Simulation summary

compound, symmetry, system, theory, net moment [μB per atom]
Ti3PbB, Pm-3m, on the lattice of Ti3GaB, mBEEF, 0.00